Formula, Case, Theory, Remark, "E_seg at the most stable segregation site, relative to an interstitial site in bulk W (negative if bound) [eV]"
B at the Σ3 (112)[1-10] symmetric tilt grain boundary of bcc W, areal solute density 1/0.74 nm⁻², r2SCAN, this method missed its lab check, -1.70